Computed values

Compound	System	Functional	Remark	Calculated harmonic O-H stretch frequency [cm-1]	Oxygen–hydrogen bond length [Å]	Bader charge of the hydrogen atom [e]
interstitial H in amorphous InGaZnO4	charge -1, as a hydroxyl whose O is bonded to Zn at 2.09 Å, In at 2.18 Å, Zn at 2.28 Å, with the next O 2.49 Å from H	DFT-r2SCAN	a learned potential made the glass; this method's wavenumbers just missed their lab check	3656	0.972	0.59